Computed values

Compound & Symmetry & Functional & Result & expt. \\
\hline
RuIr & P-6m2 & PBE & density of states within about 0.2 eV of the Fermi level 0.910 states/eV per atom; mean Fermi velocity 5.352 10⁵ m/s & - \\
AgI (silver(I) iodide) & Fm$\bar{3}$m & PBEsol & lattice constant a 5.985 Å; density 7.275 g/cm³; mean distance to the nearest neighbour 2.992 Å; shortest distance between two atoms 2.992 Å & AgI (phase not stated): density = 5.614 g/cm³ (specific gravity) \\